Calculated properties

Formula; Case; Functional; Remark; Electron affinity χ [eV]
3R-MoSe2; two-dimensional (2D) nanosheet, 4 monolayers; rev-vdW-DF2; doubtful; 4.21